DFT results

H-terminated Ge(111) (one H per surface Ge atom), etch step (*Ge)Ge(OH)3 + HF(g) → *GeH + GeF(OH)3(g) (HF breaking the last Ge-Ge back bond; once the site has reacted with 2 H2O), 1.25 nm² supercell
functional: r²SCAN+rVV10
remark: not checked against measurements; may include the relief of strain in an etched pit
reaction energy from separated reactants to separated products: -0.26 eV
E(adsorbed products) − E(separated reactants): -0.73 eV
desorption energy of the gas-phase product: 0.48 eV

α-cristobalite SiO2 cut along the (101) plane and hydroxylated to 4.9 Q³ Si–OH groups per nm², etch step (*O)SnF3 + HF(g) → *OH + SnF4(g) (HF breaking the last Sn-O back bond; once the site has reacted with 2 HF; Sn in place of the reacting Si atom; the site also has a dative bond to *OH), 1.63 nm² supercell
functional: HSE06-D3(BJ)//r²SCAN+rVV10
calculated energy gap E_g of the thin slab with its surface states prior to the reaction: 6.84 eV
highest occupied level of the slab relative to the vacuum level before reaction: -9.62 eV
slab LUMO energy vs. vacuum before the reaction step: -2.78 eV
calculated E_g (thin slab with surface states, after the step, any gaseous product desorbed): 7.51 eV
E_HOMO of the reacted slab (E_vac = 0, any gas product removed): -8.90 eV
E_LUMO of the reacted slab (E_vac = 0, any gas product removed): -1.40 eV

amorphous oxide of In and Ga in the atomic ratio 1:2, In atom (bonded to 5 O; 3.48 Å from the defect) at interstitial H (charge -1; as H on metal; nearest metals Ga at 1.6 Å, Ga at 1.8 Å, Ga at 2.9 Å, Ga at 3.1 Å and In at 3.2 Å)
functional: r2SCAN
remark: not checked against measurements; a learned potential made the glass; usually not the lowest form at this charge; includes a lasting rearrangement of the glass; without the cell's charged background, about 0.2 eV higher per unit of positive charge; with the core hole its sign may differ
initial-state In 1s core-level binding energy shift relative to the In average in the defect-free film: -0.37 eV
initial-state contribution to the In 1s binding energy shift, referenced to the same atom with no defect present: -0.05 eV

W(CO)6 adsorbed on amorphous Al2O3 with 7.2 F per nm², molecular adsorbate, areal density 0.90 nm⁻²
functional: r²SCAN+rVV10
remark: one small patch, and a learned potential made the glass; the surface is metastable, as it has a lower form
adsorbate charge state from Bader charge analysis (net charge, electron gain negative): 0.01 e
change in vacuum level on adsorption: -0.93 eV